DFT results

At the ωB97M-V/SMD//B3LYP-D4 level, the third transition state in the aqueous cleavage of the Ta-N bond of TaO(OH)2-NHTaO(OH)2 (a cluster model of the oxidised surface of a nitride of Ta) by H2O2 (keeping its O-O bond) (3 further explicit waters, etchant at 1 mol/L, a path on which the metal first binds the new group; at this point: Ta-N breaks) shows a Wiberg bond order between the central Ta and the leaving N of 0.07, an IAO charge on the central Ta atom of 1.90 e and an IAO charge on the leaving N of -0.96 e.
According to ωB97M-V/SMD//B3LYP-D4, the second transition state in the aqueous cleavage of the Ta-N bond of TaO(OH)2-NHTaO(OH)2 (a cluster model of the oxidised surface of a nitride of Ta) by HF2⁻ (3 further explicit waters, etchant at 1 mol/L, a path on which the metal first binds the new group; at this point: Ta-F forms and H transfer) has a Wiberg bond order between the central Ta and the leaving N of 0.51, an IAO charge on the central Ta atom of 1.94 e, an IAO charge on the leaving N of -0.96 e and a bond order (Wiberg) of the nascent Ta–F bond of 0.03.